According to vdW-DF2, a (0 1 0) slab of CrRu2 (space group Pnma) (slab thickness = 6.0 Å) (remark: doubtful) has a work function Φ of 4.67 eV.
According to HSE06 hybrid DFT, a (1 0 0) slab of TaW5 (space group C2/m) (slab thickness = 14.3 Å) has a work function Φ of 4.07 eV.
According to DFT (PBEsol), a (1 1 0) slab of Co2AgAl3 (space group P4/mmm) (slab thickness = 6.0 Å) has a work function Φ of 4.79 eV.
According to r²SCAN+SOC, the (11-20) surface of BaRhAg2In4 (space group R-3m) (11.5 Å film) has a work function Φ of 3.73 eV.
According to r2SCAN meta-GGA, the (110) surface of CaMgGa2 (space group Fm-3m) (4.9 Å film) (remark: doubtful) has a work function Φ of 3.09 eV.
At the AM05 level, a (1 0 1) slab of W4Rh5Zn (space group P4/mmm) (slab thickness = 10.9 Å) shows a work function Φ of 3.98 eV.
According to r2SCAN meta-GGA, a (11-20) slab of BaCuSi (space group P-6m2) (slab thickness = 6.2 Å) has a work function Φ of 2.67 eV.
According to DFT-LDA, the (100) surface of TaW4 (space group I4/m) (14.2 Å film) has a work function Φ of 4.24 eV.